Computed values

V7Cr (space group #139), (1 0 0) surface, 4.2 Å film
functional: r2SCAN+rVV10
computed band gap: 0.0 eV

HfZr4Zn (space group #123), (1 1 0) surface, 4.4 Å film
functional: HSE06
computed band gap: 0.0 eV